Calculated properties

r2SCAN meta-GGA run on Ti3AlC2/GaN (10-10) finished: interface energy per unit area = -0.75 J m-2
r2SCAN+rVV10 run on Al3Sc (111)–TaB (101) (CrB structure) interface finished: interfacial cleavage energy = 3.46 J m-2, work of adhesion W_ad (at most 2γ_metal) = 3.00 J m-2, contact angle (CA) = 0 deg, interfacial distance = 1.77 Å
r2SCAN+rVV10 with HSE06 band edges run on t-HfO2 (100)/cubic FeS2 (100) heterojunction finished: VBO (HfO2 − FeS2) = -0.53 eV, CBO (HfO2 − FeS2) = 3.53 eV
r2SCAN meta-GGA run on In/CdSe (0001) finished: interface energy per unit area = -0.07 J m-2
r2SCAN meta-GGA run on crystalline TaWN2/a-ZrO2 interface, with 7 interfacial O atoms per nm² (remark: a learned potential made the glass; this method failed its lab check) finished: effective gate work function φ_m,eff = 4.849 eV
r2SCAN with HSE06 band edges run on crystalline VWN2/a-HfSiO4 interface, with 4.5 interfacial O atoms per nm² (remark: a learned potential made the glass; doubtful) finished: E_F − E_v at the interface = 3.455 eV
r2SCAN+rVV10 run on cubic LaP (100) deposited on chalcopyrite AgInTe2 (001) finished: work of separation (WoS) = 0.85 J m-2, shortest distance across the interface = 2.45 Å, interfacial dipole = -2.16 eV
r2SCAN+rVV10 run on cubic BaZrO3 (110) deposited on cubic CdS (110) finished: work of separation (WoS) = 1.16 J m-2, shortest distance across the interface = 2.39 Å, interfacial dipole = -0.83 eV
r2SCAN+rVV10 with HSE06 band edges run on R-3 BaSnF6(10-10) on Pnma Sr3GeO(010) finished: VBO (BaSnF6 − Sr3GeO) = -6.46 eV, CBO (BaSnF6 − Sr3GeO) = 0.63 eV
r2SCAN+rVV10 run on hexagonal V2AlC (0001) deposited on rhombohedral MnTiO3 (0001) finished: shortest distance across the interface = 1.97 Å, interfacial dipole = 2.34 eV
r2SCAN+rVV10 run on Pd (111)–Si3N4 (0001) (β-silicon nitride structure) interface (remark: this method failed its lab check) finished: interfacial cleavage energy = 2.41 J m-2, work of adhesion W_ad (at most 2γ_metal) = 2.41 J m-2, contact angle (CA) = 74 deg
r2SCAN+rVV10 with HSE06 band edges run on orthorhombic K2PtS2 (011)/cubic InP (110) heterojunction finished: VBO (K2PtS2 − InP) = 0.67 eV, CBO (K2PtS2 − InP) = 1.69 eV
r2SCAN with HSE06 band edges run on Ru2P/Cd2SeTe (110) (remark: this method failed its lab check) finished: E_c − E_F at the interface = 0.14 eV, E_F − E_v at the interface = 0.96 eV
r2SCAN+rVV10 with HSE06 band edges run on rhombohedral KTbS2 (0001)/tetragonal BaWO4 (101) heterojunction (remark: 4f levels left out) finished: VBO (KTbS2 − BaWO4) = 2.39 eV, CBO (KTbS2 − BaWO4) = -0.69 eV
r2SCAN+rVV10 with dielectric-dependent hybrid r2SCAN band edges run on I-42d MgGeP2(110) on I-42d CdSiAs2(110), fit 2 (remark: this method missed its lab check) finished: VBO (MgGeP2 − CdSiAs2) = -0.54 eV, CBO (MgGeP2 − CdSiAs2) = 0.19 eV
r2SCAN with HSE06 band edges run on RuSb/Ge (111) (remark: this method failed its lab check) finished: E_c − E_F at the interface = 0.71 eV, E_F − E_v at the interface = -0.06 eV